Simulation summary

The Y_Al–Y_Al complex in α-aluminium oxide (charge +2, spin 1, about C1 symmetry, nucleus: O with 3 Al at 1.85 to 1.90 Å and 1 Y at 2.15 Å, 2.28 Å from the atom with the most spin) was studied in DD-PBE0 on HSE06 geometries, where its isotropic ¹⁷O hyperfine coupling a equals -17.1 MHz, its axial ¹⁷O hyperfine coupling b (A∥ = a + 2b) equals -12.3 MHz, its quadrupole coupling eQVzz/h of ¹⁷O equals -2.02 MHz and its net spin on the atom (in its Voronoi cell) equals 0.138 electrons.